DFT results

ZrHfCl₈ (C2, monoclinic), gap: HSE06, wavelength: 589, thickness: 500 / r2SCAN+rVV10 with independent particles and HSE06's gap / spread in the absorption edge across light polarizations 0.06 eV / optical absorption coefficient α at 589 nm 0.00 per μm / photovoltaic efficiency limit for an absorber thickness of 500 nm 0.0 % / high-frequency dielectric constant ε∞ in the independent-particle approximation 3.82 / νd 23.9
Ca₅Sb₂Te₂ (Cmce, orthorhombic) / r2SCAN+rVV10 / rigidity modulus 24 GPa / Young's modulus of elasticity 61 GPa